Simulation summary

A C atom (bonded to H, 2 C and Ru; one of 7 alike) of intact adsorbed Ru(EtCp)2 on bare AlN(10-10) (coverage 0.59 per nm²) was studied in r²SCAN ΔSCF on r²SCAN+rVV10 geometries (remark: its lab check passed, but had no case like this; partly dissociated, with a bond stretched by over 18%), where its C 1s core ionization energy (relative to the vacuum level of the surface with no adsorbate, calibrated using one experimental peak) equals 289.36 eV.
Within r²SCAN ΔSCF on r²SCAN+rVV10 geometries, a C atom (bonded to 2 H, C and S) of intact adsorbed EtSH on bare zinc-blende ZnS(110) (surface coverage 0.82 nm⁻²) (remark: its lab check passed, but had no case like this) is found to have a C 1s core ionization energy (relative to the vacuum level of the surface with no adsorbate, calibrated using one experimental peak) of 291.12 eV.